DFT results

monoclinic hafnium oxide, Sr_Hf–S_O, charge 0, on the O site with 3 Hf at 2.04 to 2.14 Å, atom: S with 1 O at 1.68 Å, 5 Hf at 2.42 to 3.25 Å and 1 Sr at 2.72 Å, part of the defect by PBEsol ΔSCF on r2SCAN geometries (remark: such values missed their lab check, which had only other elements) => core-level S 2p binding-energy shift (relative to S on O's site at charge 0) 2.62 eV